- half-Heusler HfIrAs in F-43m: HSE06 with spin-orbit coupling momentum-space separation Δk of the Weyl nodes nearest the Fermi energy from HSE06 0.00 Å⁻¹, log₁₀(n_e/cm⁻³) at 300 K from HSE06 17.9
- Nd2Te3O12 in P-3m1: HSE06 (remark: 4f levels left out) calculated minimum direct band gap 4.28 eV